DFT results

## Y4Ga2SnGe3 [No. 8]
HSEsol results
cell volume per atom: 21.8 A^3/atom

## V4In2CN [No. 164]
r²SCAN results
cell volume per atom: 13.1 A^3/atom

## BeZnS2 [Pmc21], (010) surface, 18.8 Å film
LDA results
valence band maximum below the vacuum level: 6.17 eV

## Ru3Ir2 [No. 187], Mn on the Ir site (site 2 of 2), 25% Mn
r²SCAN results
DOS within ~0.4 eV of EF: 0.877 states/eV per atom

## InGa3P3Sb [No. 156], Zn on the Ga site (next to 1 P and 3 Sb), 1 in 12
HSE results
remark: doubtful
cell spin magnetic moment: 0.000 Bohr magnetons
largest on-site spin moment: 0.000 Bohr magnetons

## BiSBr [No. 11], 2D form, 2 layers
TASK results
electron affinity: 4.21 eV

## NiAgAl3 [No. 160]
MACE-MPA-0 (machine-learned potential) results
arithmetic mean of the Voigt and Reuss shear moduli: 31.75 GPa
E_VRH: 85.68 GPa
elastic tensor component C11: 132.7 GPa
elastic tensor component C12: 78.05 GPa
elastic tensor component C13: 69.33 GPa
elastic tensor component C33: 155.8 GPa

## In2GaAl4As7 [R3m]
r²SCAN results
lattice constant a: 4.097 Å
unit cell dimension c: 70.40 Å

## Ag2V2TiS6 [C2/m], (110) surface, 9.5 Å film
GGA-PBEsol results
vacuum work function: 5.28 eV

## Au2SnBi [No. 59], (100) slab, 4.4 Å film
PET-OMAD-S (machine-learned potential) results
remark: doubtful
surface energy γ: 0.62 J m⁻²

## Ba2Pt, (11-20) thin film, about 9 Å thick, with Co for the outermost Pt
GGA-PBEsol results
average nearest-neighbor distance ⟨dNN⟩: 2.671 Å
vertical distance between the top and bottom atoms: 6.194 Å
distance from a substituted site to the nearest host atom in the film: 2.442 Å

## CoCu5Al4 [No. 12], (010) slab, 7.9 Å film
BEEF-vdW results
remark: doubtful
vacuum work function: 4.81 eV